Calculated properties

At the optB86b-vdW level, the (110) face of HfGeO4 (#141) (11.8 Å film) shows a conduction band minimum below the vacuum level of 4.37 eV.

At the rVV10 level, a sheet of HgGaTeI (#156) (3 layers) (remark: doubtful) shows an IP of 4.38 eV.

According to SG4, the (11-20) surface of Rb2K2CdP2 (R-3m) (5.8 Å film) (remark: doubtful: it includes the strain energy of another functional's geometry) has a surface energy σ of 0.18 J/m^2.

According to r2SCAN, the (100) surface of HfCu4Zn4 (I4/mmm) (8.4 Å film) has a work function Φ of 4.56 eV.

According to r2SCAN, a Sb-for-Ge substitution (9-fold site) in FeCo2Ge2 (#51) (12.5% Sb) has a lattice parameter along the a axis of 5.016 angstrom, a unit-cell edge length b of 3.800 angstrom, a unit-cell parameter c of 6.839 angstrom, an average bond length at the dopant site (9 nearest neighbors) of 2.621 angstrom and a volume change per atom of 2.968 %.

According to HSEsol, a (010) film of ordered Cd0.8Zn0.2S (about 10 Å thick ({110} on the underlying cubic axes)) has a computed minimum direct energy gap of 2.613 eV.

According to PBEsol, a neutral He interstitial in EuCd11 (#141) (24-atom cell, Cd-rich) has a defect formation energy of 1.19 eV.

At the HSE06 level, the (010) face of Sc2Ag2SnS6 (#12) (11.2 Å film) shows a computed energy gap of 1.87 eV.

According to EV93, VIrGa (P-62m) has a N(E) within ~0.2 eV of EF of 0.530 states/eV per atom.

At the r2SCAN level, a Mn-for-Ti substitution (next to 1 Rh and 12 Ti) in Ti5Rh (#123) (1 in 20) shows a lattice parameter along the a axis of 3.112 angstrom, a unit-cell parameter c of 9.827 angstrom, an average bond length at the dopant site (13 nearest neighbors) of 2.790 angstrom and a volume change per atom of -2.878 %.

At the r2SCAN level, SrAu2AgAl2 (P-3m1) shows a N(E) within ~0.2 eV of EF of 0.323 states/eV per atom.

According to r2SCAN, a Ta-for-Zr substitution (13-fold site) in Zr6RuBi2 (#157) (1 in 18) has a lattice parameter along the a axis of 7.967 angstrom, a unit-cell parameter c of 3.655 angstrom, an average bond length at the dopant site (13 nearest neighbors) of 3.254 angstrom and a volume change per atom of -1.024 %.

According to r2SCAN, PtCd3Ag (Cm) has an average distance from Ag to its 12 nearest neighbors of 2.967 angstrom and an average distance from Cd to its 12 nearest neighbors of 2.973 angstrom.

At the HSE06 level, the (010) face of Hf2ZrIrAu2Al3 (#38) (11.6 Å film) shows a computed energy gap of 0.00 eV.

According to MACE-MPA-0 (machine-learned potential), the (100) face of YNiGe2 (#63) (6.1 Å film) has a surface energy σ of 1.19 J/m^2.

According to LDA, a Zn-for-Mo substitution in MoAl5 (#167) (12.5% Zn) has a N(E) within ~0.4 eV of EF of 0.328 states/eV per atom.